CH3CH2I adsorbed on Ru(0001) precovered with 1.9 (Cp) per nm², 1.59 nm² cell
functional: r2SCAN+rVV10//rev-vdW-DF2
remark: the same calculation in rev-vdW-DF2 missed its lab check on clean surfaces
energy of adsorption (negative = exothermic): -1.45 eV

H$_2$ adsorbed on the Ir(111) surface precovered with 7.8 × 10^14 CO/cm², supercell area of 1.03 nm²
functional: optB88-vdW//rev-vdW-DF2
remark: the same calculation in rev-vdW-DF2 missed its lab check on clean surfaces
energy of adsorption (negative = exothermic): -0.08 eV
change in adsorbate binding energy from the clean surface (positive = weakened, negative = strengthened): -0.02 eV